Compound  System  Method  E_vac − EF [eV]
Ni-Au-Sn compound Ni4Au2Sn7  (001)-oriented film, about 8 Å thick (on the ordered crystal's own axes), with In for the outermost Sn  hybrid DFT (HSE06)  4.5